Simulation summary

Crystal	Symmetry	System	Functional	Remark	Result
monoclinic Ba2Ge2AsP3	C2	-	GGA-PBEsol	-	bulk modulus K 49 GPa
monoclinic SnPb2CaS4	P2/m	-	HSE	doubtful	effective mass of electrons 0.15 mₑ
Mg4IrPdGe2	P-6m2	Sn substituting for Ge (next to 3 Ir), 25% Sn	r²SCAN	-	density of states N(E) averaged over approximately EF ± 0.4 eV 0.189 states/eV per atom
monoclinic beryllium diphosphide	C2/c	gallium incorporated on the beryllium sublattice (site 2 of 2), 1 in 8	mBJ	-	calculated largest gap near EF 1.511 eV; calculated energy gap between occupied and unoccupied states 0.000 eV
rhombohedral Sc2SiSe(10-10) surface	R-3m	10.9 Å film	LDA	-	density of states N(E) averaged over approximately EF ± 0.2 eV 0.495 states/eV per atom
Y3Pd2In3	P31m	neutral Y vacancy, 24-atom cell	OFR2	-	density of states N(E) averaged over approximately EF ± 0.4 eV 0.613 states/eV per atom
trigonal PdRh2(0001) surface	P-3m1	19.8 Å film	WC	doubtful: it includes the strain energy of another functional's geometry	surface energy per unit area 2.60 J m⁻²
orthorhombic Hg3CdMgTe5	Imm2	-	PET-OMAD-S (machine-learned potential)	-	average volume per atom 34.3 A^3/atom
trigonal RhBa2(11-20) surface	P-3m1	8.8 Å film	HISS	doubtful: it includes the strain energy of another functional's geometry	surface energy per unit area 0.35 J m⁻²
orthorhombic ZnLaGe	Cmcm	-	r²SCAN	-	density of states N(E) averaged over approximately EF ± 0.4 eV 0.552 states/eV per atom; shear modulus (VRH average) 58.49 GPa; isotropic Young's modulus in the Voigt–Reuss–Hill (VRH) scheme 140.2 GPa; νH 0.198; aggregate compressional wave velocity VP 4.843 km/s; transverse sound velocity vt of the polycrystalline aggregate 2.971 km/s
Rb2AgTaS4	Fddd	(010) surface, 16.9 Å film	LDA	doubtful: it includes the strain energy of another functional's geometry	surface energy per unit area 0.28 J m⁻²
orthorhombic CdSr2Sb2(010) surface	Cmc2_1	8.8 Å film	HSE12	-	calculated VBM–CBM gap 1.31 eV
orthorhombic Cu5Ge	Cmmm	-	GGA-PBEsol	without LO-TO splitting	highest-frequency Γ mode without LO–TO splitting 237 cm^-1
monoclinic Ni2Pt6Nb(100) surface	C2/m	11.0 Å film	WC	-	density of states N(E) averaged over approximately EF ± 0.2 eV 0.944 states/eV per atom
triclinic In2SiO5	P-1	neutral silicon monovacancy (site 1 of 2), 32-atom cell, from the pure elements	r²SCAN	-	energy of formation 15.04 eV
tetragonal CuAg3La4(110) surface	P4/mmm	7.8 Å film	HSE	-	calculated VBM–CBM gap 0.00 eV
cubic RhYSb	F-43m	-	AM05	-	density of states N(E) averaged over approximately EF ± 0.2 eV 1.049 states/eV per atom; ⟨vF⟩ 3.263 10⁵ m/s
tetragonal AlPd5Hf	P4/mmm	gold incorporated on the palladium sublattice (12-fold site), 1 in 20	r²SCAN+rVV10	-	substitution energy E_sub 0.33 eV
monoclinic Al5Nb	C2/c	-	r²SCAN	doubtful: the average over energy may be far from the value at the Fermi level itself, and can even change the other way	density of states N(E) averaged over approximately EF ± 0.4 eV 0.288 states/eV per atom
tetragonal V5Se4	I4/m	lead incorporated on the vanadium sublattice (7-fold site), 1 in 15	PET-MAD-S 1.6 (machine-learned potential)	-	substitution energy E_sub 3.02 eV
monoclinic BiAgAuSe3	P2_1/m	neutral silver monovacancy, 24-atom cell	BEEF-vdW	doubtful: the cells may differ in a second way, such as a distortion that only some of them made, so their differences needn't come from the stated change	density of states N(E) averaged over approximately EF ± 0.4 eV 0.157 states/eV per atom
trigonal Ga4In2N5As	P3	neutral nitrogen monovacancy (next to 3 Ga and 1 In), 36-atom cell	r²SCAN	doubtful	net spin magnetisation per cell 0.482 μ_B; max. atomic spin moment ms 0.027 μ_B
Ag2AuVSe4	P-42m	-	r²SCAN	doubtful: two programs disagree under PBEsol	average volume per atom 28.5 A^3/atom
monoclinic ReNb3Se8	Cm	nanosheet, 2 layers	rVV10	-	calculated VBM–CBM gap 0.00 eV